| Crystal | Case | Theory | Remark | Impurity segregation energy with respect to the substitutional position in bulk Al (negative = attractive) [eV] |
|---|---|---|---|---|
| Ga-doped Al Σ5 (210)[001] symmetric tilt grain boundary (fcc) | solute on the roomiest Al site, 0.89 nm² of boundary per solute atom | r²SCAN | this method missed its lab check | -0.15 |